Relaxed structures from a DFT study of these cases:
- bulk wurtzite Ga0.67Sc0.33N; ordered alloy with zigzag chains of the rarer cation, stress-free
- bulk rock-salt VN; stress-free
- a shorted capacitor of wurtzite Ga0.67Sc0.33N (0001) between N-ended VN(111) electrodes; 8 cation planes thick, ordered alloy with zigzag chains of the rarer cation, rock-salt VN strained to fit the film, abrupt single-domain model

They can include metastable forms, forms that only their symmetry keeps from distorting, and reference structures, such as a clean host or a free molecule. Many lattices were held, and may come from another functional. Learned potentials proposed many of the starting structures, and made any amorphous part.

A periodic stack of film and electrode (16 Ga, 44 N, 8 Sc and 16 V atoms), relaxed in r2SCAN+rVV10 with its third lattice vector free:
84
Lattice="5.7246 0 0 -2.8623 4.9581 0 0.2245 -1.7473 31.9361" pbc="T T T"
N 1.984 0.079 0.016
Ga -0.076 3.351 0.039
Ga 2.893 1.711 0.073
N 5.582 0.047 2.02
N 3.003 1.861 1.981
N 0.084 3.149 1.956
Sc 1.952 0.036 2.366
Ga 1.911 3.331 2.589
Ga -0.939 1.696 2.66
N 1.85 3.245 4.536
N 2.007 0.035 4.572
N -1.004 1.777 4.588
Sc -0.009 0.025 5.115
Ga 2.859 1.7 5.149
Ga 0.01 3.337 5.154
N 2.929 1.775 7.109
N 0.073 3.259 7.113
N -0.056 0.033 7.25
Sc 1.973 0.037 7.745
Ga -0.951 1.721 7.721
Ga 1.913 3.308 7.735
N -1.027 1.79 9.674
N 1.835 3.24 9.687
N 1.985 0.036 9.889
Sc -0.078 0.038 10.285
Ga 2.878 1.74 10.332
Ga 0.008 3.287 10.333
N 2.955 1.816 12.275
N 0.083 3.208 12.274
N -0.106 0.038 12.423
Sc 1.976 0.035 12.752
Ga -0.959 1.726 12.949
Ga 1.9 3.3 12.923
N 2.031 0.03 14.846
N -1.028 1.794 14.92
N 1.832 3.222 14.869
Sc 0.007 0.01 15.346
Ga 2.822 1.678 15.488
Ga -0.001 3.362 15.489
N -0.059 0.01 17.457
N 2.855 1.726 17.457
N 0.022 3.299 17.462
Ga -0.971 1.675 17.779
Ga 1.896 3.334 18.031
Sc 1.891 0.026 18.416
N 1.902 3.31 20.019
N 3.333 0.818 20.065
N 0.502 0.857 20.096
N -0.97 3.339 20.09
V -0.975 1.663 20.805
V 3.385 -0.869 21.181
V 0.428 -0.817 21.198
V 1.912 1.768 21.161
N 4.747 0.075 22.252
N 3.343 2.413 22.31
N 1.898 -0.026 22.424
N 0.46 2.467 22.373
V 3.442 0.728 23.53
V 0.355 0.77 23.49
V -1.094 3.198 23.496
V 1.966 3.403 23.476
N 3.337 -0.863 24.732
N 1.927 1.648 24.679
N 0.547 -0.847 24.752
N -0.93 1.686 24.767
V 4.829 0.007 25.782
V 1.986 0.099 26.025
V 0.667 2.416 26.046
V 3.312 2.403 26.016
N -0.915 3.304 27.048
N 0.484 0.83 27.092
N 3.445 0.774 27.094
N 1.934 3.352 27.089
V 0.462 -0.802 28.145
V 3.361 -0.796 28.429
V -0.985 1.639 28.359
N 1.927 -0.118 29.296
N 0.477 2.488 29.328
N 3.434 2.575 29.365
N 4.733 0.095 29.595
V 1.968 1.612 29.712
N 4.857 0.102 31.006
N 2.035 1.525 31.503
Sc 0.246 -1.619 31.82
